Simulation summary

formula; system; method; Au self-force constant along the softest principal axis [eV/Å²]; intermediate principal on-site spring constant k_mid of gold [eV/Å²]; maximum principal value of the onsite force-constant tensor Φii of the gold atom [eV/Å²]
beta-silicon carbide; point defect Au_i, charge +1; r²SCAN; 4.8; 18.9; 26.5